Task: estimate the PBEsol on HSE06 geometries result for Mg on Hf's site next to Mg on Hf's site in HfO2 (Pca21) (charge -1, spin 1/2, about C1 symmetry, nucleus: Mg with 7 O at 1.95 to 2.35 Å, part of the defect, 2.06 Å from the atom with the most spin) (remark: this charge is never the stable one; the electron may be partly the host's own).
Answer: atomic spin population (Voronoi partitioning) 0.000 electrons

Task: estimate the PBEsol on HSE06 geometries result for a defect pair of a carbon vacancy and a substitutional vanadium impurity at the silicon site in 4H-silicon carbide (P6<sub>3</sub>mc, hexagonal) (4H polytype, charge 0, spin 1/2, on the hexagonal site of C and the hexagonal site of Si, about Cs symmetry, nucleus: Si with 3 C at 1.88 to 1.93 Å, 2.72 Å from the atom with the most spin).
Answer: atomic spin population (Voronoi partitioning) -0.052 electrons

Q: What does r2SCAN on HSE06 geometries give for a substitutional yttrium impurity at the hafnium site in hafnon (hafnium silicate) (charge 0, spin 1/2, about C1 symmetry, nucleus: Y with 8 O at 2.21 to 2.39 Å, part of the defect, 4.8 Å from the atom with the most spin) (remark: the defect's images may have set the spin's place)?
A: The atomic spin population (Voronoi partitioning) is 0.002 electrons.

Task: estimate the PBEsol on HSE06 geometries result for a defect pair of the hydrogen interstitial and a substitutional niobium impurity at the zirconium site in monoclinic zirconia (charge -1, spin 1/2, about C1 symmetry, nucleus: Zr with 7 O at 2.07 to 2.27 Å, 3.53 Å from the atom with the most spin).
Answer: atomic spin population (Voronoi partitioning) 0.012 electrons

Q: What does DD-PBE0 on HSE06 geometries give for a defect pair of a substitutional tellurium atom and a substitutional indium atom in diamond cubic silicon (Fd-3m, cubic) (charge 0, spin 1/2, about C3v symmetry, nucleus: In with 3 Si at 2.50 Å and 1 Te at 2.85 Å, part of the defect, 4.35 Å from the atom with the most spin) (remark: the cell is far too small for this state)?
A: The atomic spin population (Voronoi partitioning) is 0.012 electrons.

Q: What does PBEsol on HSE06 geometries give for a defect pair of the nitrogen self-interstitial and a substitutional germanium impurity at the gallium site in wurtzite gallium nitride (charge +1, spin 1/2, about C1 symmetry, nucleus: Ge with 4 N at 1.80 to 1.88 Å, part of the defect, 2.66 Å from the atom with the most spin)?
A: The atomic spin population (Voronoi partitioning) is 0.021 electrons.

Task: estimate the r2SCAN on HSE06 geometries result for a defect pair of a substitutional zinc impurity at the tin site and a substitutional zinc impurity at the tin site in tetragonal rutile tin dioxide (charge -3, spin 1/2, about Cs symmetry, nucleus: Sn with 6 O at 2.01 to 2.10 Å, 3.69 Å from the atom with the most spin).
Answer: atomic spin population (Voronoi partitioning) 0.000 electrons

Task: estimate the DD-PBE0 on HSE06 geometries result for a defect pair of an oxygen vacancy and a substitutional tungsten impurity at the hafnium site in ordered Hf<sub>0.5</sub>Zr<sub>0.5</sub>O<sub>2</sub> (Pc, monoclinic) (polar orthorhombic phase, Hf and Zr in alternate (001) planes, charge +3, spin 1/2, on the O site with 2 Hf and 2 Zr at a mean 2.19 Å, about C1 symmetry, nucleus: W with 6 O at 1.81 to 2.13 Å, part of the defect and with the most spin).
Answer: atomic spin population (Voronoi partitioning) 0.723 electrons

Q: What does HSE06 give for a substitutional chromium atom in α-germanium (at the measured lattice, charge -1, spin 3/2, about C3v symmetry, nucleus: Ge with 3 Ge at 2.42 to 2.46 Å and 1 Cr at 2.46 Å, 2.46 Å from the atom with the most spin, mean of 3 alike) (remark: may be spin-contaminated; sensitive to the k-mesh)?
A: The atomic spin population (Voronoi partitioning) is -0.131 electrons, the site-projected net spin of s character (PAW sphere) is -0.028 electrons, the PAW-sphere p spin population of the atom is -0.094 electrons and the d-orbital spin population in the atom's PAW sphere is 0.011 electrons.

Q: What does HSE06 give for Si on P's site in zinc-blende GaP (F-43m) (charge 0, spin 1/2, about Cs symmetry, nucleus: Ga with 3 P at 2.35 to 2.39 Å and 1 Si at 2.37 Å, 2.37 Å from the atom with the most spin, mean of 2 alike) (remark: probably depends on the cell's size; sensitive to the k-mesh)?
A: The atomic spin population (Voronoi partitioning) is 0.017 electrons, the site-projected net spin of s character (PAW sphere) is -0.001 electrons, the PAW-sphere p spin population of the atom is 0.013 electrons and the d-orbital spin population in the atom's PAW sphere is 0.008 electrons.

Q: What does DD-PBE0 on HSE06 geometries give for a substitutional technetium impurity at the indium site in bixbyite indium oxide (Ia-3, cubic) (charge +3, spin 1/2, on the In site with 6 O at a mean 2.19 Å, about C2 symmetry, nucleus: In with 6 O at 2.10 to 2.39 Å, 3.92 Å from the atom with the most spin, mean of 2 alike)?
A: The atomic spin population (Voronoi partitioning) is 0.001 electrons.

Task: estimate the HSE06 result for a substitutional platinum impurity at the gallium site in cubic gallium arsenide (charge +1, spin 1, about Cs symmetry, nucleus: Pt with 4 As at 2.42 to 2.44 Å, part of the defect and with the most spin) (remark: the ground state is unsure; sensitive to the k-mesh).
Answer: atomic spin population (Voronoi partitioning) 0.606 electrons, site-projected net spin of s character (PAW sphere) -0.002 electrons, PAW-sphere p spin population of the atom 0.033 electrons and d-orbital spin population in the atom's PAW sphere 0.391 electrons

Q: What does DD-PBE0 on HSE06 geometries give for a defect pair of an oxygen vacancy and a substitutional zirconium impurity at the lanthanum site in A-type lanthanum oxide (charge +2, spin 1/2, on the O site with 4 La at a mean 2.39 Å, about C3v symmetry, nucleus: La with 7 O at 2.35 to 2.79 Å, 3.72 Å from the atom with the most spin)?
A: The atomic spin population (Voronoi partitioning) is 0.030 electrons.

Task: estimate the HSE06 result for a defect pair of an yttrium vacancy and a substitutional nitrogen impurity at the oxygen site in cubic yttrium oxide (charge 0, spin 1, on the Y site with 6 O at a mean 2.28 Å, about C1 symmetry, nucleus: Y with 5 O at 2.16 to 2.29 Å and 1 N at 2.70 Å, 2.7 Å from the atom with the most spin).
Answer: atomic spin population (Voronoi partitioning) 0.021 electrons, site-projected net spin of s character (PAW sphere) 0.002 electrons, PAW-sphere p spin population of the atom 0.011 electrons, d-orbital spin population in the atom's PAW sphere 0.011 electrons and f-orbital spin population in the atom's PAW sphere 0.003 electrons

Task: estimate the r2SCAN on HSE06 geometries result for a substitutional chromium impurity at the aluminum site in alpha-alumina (R-3c, rhombohedral) (charge +2, spin 1/2, about C1 symmetry, nucleus: Al with 6 O at 1.82 to 2.05 Å, 2.84 Å from the atom with the most spin).
Answer: atomic spin population (Voronoi partitioning) 0.004 electrons

Q: What does DD-PBE0 on HSE06 geometries give for a defect pair of a substitutional silicon impurity at the indium site and a phosphorus antisite on the indium site in zinc-blende indium phosphide (charge +2, spin 1/2, about Cs symmetry, nucleus: P with 1 Si at 2.28 Å and 2 In at 2.62 Å, with the most spin)?
A: The atomic spin population (Voronoi partitioning) is 0.350 electrons.